At the HSE06 level, Ta substituting for Ca in orthorhombic CaZrO3 (Pnma) (25% Ta) (remark: doubtful: the result may have an error that comes from the set-up or the analysis) shows a mean distance from the doped site to its 8 nearest neighbours of 2.349 Å. At the r2SCAN level, K_Ag (8-fold site) in Ag2AsCuO4 (P1, no. 1) (1 of 10 replaced) (remark: doubtful: the result may have an error that comes from the set-up or the analysis) shows a mean distance from the doped site to its 8 nearest neighbours of 2.864 Å. According to PBEsol, Ti substituting for Ba in scheelite-type BaWO4 (I41/a) (1 in 4) has a mean distance from the doped site to its 8 nearest neighbours of 2.472 Å and a change in volume per atom of -4.568 %. At the HSE06 level, Hf substituting for Sr in Sr2SnO4 (Cmce) (1 in 8) (remark: doubtful: a label or description may not fit the structure that was computed) shows a mean distance from the doped site to its 8 nearest neighbours of 2.413 Å. According to r2SCAN, Ta_La in lanthanum stannate (Fd-3m, no. 227) (1 of 8 replaced) (remark: doubtful: the result may have an error that comes from the set-up or the analysis) has a mean distance from the doped site to its 8 nearest neighbours of 2.497 Å. At the r2SCAN level, Ag substituting for Co in Co2FeAl (Fm-3m) (25% Ag) shows a mean distance from the doped site to its 8 nearest neighbours of 2.612 Å and a change in volume per atom of 10.96 %. According to r2SCAN, Cd_Ag (site 2 of 2) in Ag3GaMg4 (P4/mmm, no. 123) (1 of 12 replaced) has a mean distance from the doped site to its 8 nearest neighbours of 2.932 Å and a change in volume per atom of 0.912 %. According to r2SCAN, Hf_Au in purple plague (AuAl2) (Fm-3m, no. 225) (doped with 6.25% hafnium) has a mean distance from the doped site to its 8 nearest neighbours of 2.880 Å and a change in volume per atom of 0.704 %. At the r2SCAN level, Sr_K in Cl6K2MnNa (I4/m, no. 87) (1 of 6 replaced) shows a mean distance from the doped site to its 8 nearest neighbours of 3.136 Å and a change in volume per atom of 1.380 %. At the r2SCAN level, Ga substituting for Zn (next to 6 Ag and 2 Au) in AuAg5Zn6 (Cmmm) (1 in 18) shows a mean distance from the doped site to its 8 nearest neighbours of 2.753 Å and a change in volume per atom of 0.379 %. At the r2SCAN level, Ta_Ca in triclinic CaGe2O5 (1 of 4 replaced) (remark: doubtful: the result may have an error that comes from the set-up or the analysis) shows a mean distance from the doped site to its 8 nearest neighbours of 2.316 Å. According to r2SCAN, W_Ru in B2 ruthenium monoaluminide (Pm-3m, no. 221) (1 of 32 replaced) (remark: doubtful: the result may have an error that comes from the set-up or the analysis) has a mean distance from the doped site to its 8 nearest neighbours of 2.684 Å. According to r2SCAN, Cu substituting for Pb in Pb3Ga3Ge2SbO14 (P321) (1 in 6) (remark: doubtful: the result may have an error that comes from the set-up or the analysis) has a mean distance from the doped site to its 8 nearest neighbours of 2.521 Å. At the r2SCAN level, Cr_Fe in iron monoaluminide (Pm-3m, no. 221) (1 of 16 replaced) (remark: doubtful: the cells may differ in a second way, such as a distortion that only some of them made, so their differences needn't come from the stated change) shows a mean distance from the doped site to its 8 nearest neighbours of 2.679 Å. At the r2SCAN level, W_Zr in scheelite zirconium orthogermanate (1 of 4 replaced) (remark: doubtful: the run may have ended in a false, metastable or unconverged electronic or spin state) shows a mean distance from the doped site to its 8 nearest neighbours of 2.175 Å. According to PBEsol, Zn_Fe (next to 4 Fe and 4 Sn) in Fe3Sn (Fm-3m, no. 225) (doped with 16.7% zinc) has a mean distance from the doped site to its 8 nearest neighbours of 2.709 Å and a change in volume per atom of 4.567 %. According to r2SCAN, Al_Co (site 2 of 3) in Co5Fe7Ni2 (P4/mmm, no. 123) (doped with 20% aluminum) has a mean distance from the doped site to its 8 nearest neighbours of 2.558 Å and a change in volume per atom of 1.487 %. According to r2SCAN, Mg_Tl in HgI4SnTl2 (C2/m, no. 12) (doped with 25% magnesium) has a mean distance from the doped site to its 8 nearest neighbours of 3.440 Å. According to r2SCAN, Pt_Pd in NiPd2Zn (Fm-3m, no. 225) (1 of 16 replaced) has a mean distance from the doped site to its 8 nearest neighbours of 2.595 Å. At the r2SCAN level, Sr substituting for Cs in Cs2Hg3I8 (P1) (1 in 4) shows a mean distance from the doped site to its 8 nearest neighbours of 3.579 Å and a change in volume per atom of -1.317 %. At the r2SCAN level, Fe_Al (site 1 of 7) in Al7Co3Ni4 (P4mm, no. 99) (doped with 14.3% iron) (remark: doubtful: the cells may be in different spin or electronic states, so their differences needn't come from the stated change) shows a mean distance from the doped site to its 8 nearest neighbours of 2.478 Å and a change in volume per atom of 0.218 %.